In2Te (Fmm2, orthorhombic), +5.4% shear strain between [100] and [010] by HSE06 hybrid DFT => theoretical energy band gap 0.00 eV
InSnCu2 (P-3m1, trigonal), P-3m1 order with 25% unlike pairs by HSE06 hybrid DFT => theoretical energy band gap 0.00 eV
Sn3As4 (P-43m, cubic), at 1 GPa by DFT-LDA => theoretical energy band gap 0.45 eV
Fe3B2 (P4/mbm) by TASK => theoretical energy band gap 0.00 eV
As4SnS8 (F-43m, cubic), at 4.5 GPa by DD-r²SCANH => theoretical energy band gap 1.42 eV
ZnSnSSe (P63mc, hexagonal), +1% biaxial strain in the (0001) plane by r²SCAN+rVV10 => theoretical energy band gap 0.91 eV
Zr5SSe9 (P3m1), at 3 GPa by r²SCAN+rVV10 => theoretical energy band gap 0.26 eV
C2H2N2O (Pnma, orthorhombic), at 4 GPa by GW (G₀W₀@HSE06) => theoretical energy band gap 7.15 eV